We ran SevenNet-l3i5 (machine-learned potential) on orthorhombic SrRuO₃ (monostrontium ruthenate) [Cmcm] and found that its total energy with respect to the Imma structure is 20.72 meV per atom.
When AuScSTe [R3m] (on the lattice of AuAlSTe) is calculated with optB86b-vdW (remark: doubtful), the electronic DOS in a window of about ±0.2 eV centered on the Fermi energy is 0.074 states/eV per atom.